Simulation summary

Crystal & Space group & Case & Method & Result \\
\hline
BiSbTe₃ & P2/m & palladium at the bismuth position, an ordered alloy & DFT-HSE06 & distance from the Pd atom to its nearest neighbour, Te (charge 0) 2.69 Å; displacement of the Pd atom from the lattice site (charge 0) 0.28 Å; distance from the Pd atom to its nearest neighbour, Te (charge -1) 2.67 Å; displacement of the Pd atom from the lattice site (charge -1) 0.24 Å; distance from the Pd atom to its nearest neighbour, Te (charge -3) 2.61 Å; displacement of the Pd atom from the lattice site (charge -3) 1.70 Å \\
rhombohedral Bi₂Te₃ & - & palladium at the bismuth position & r2SCAN+rVV10 & distance from the Pd atom to its nearest neighbour, Te (charge 0) 2.71 Å; displacement of the Pd atom from the lattice site (charge 0) 0.29 Å; distance from the Pd atom to its nearest neighbour, Te (charge -3) 2.64 Å; displacement of the Pd atom from the lattice site (charge -3) 1.64 Å \\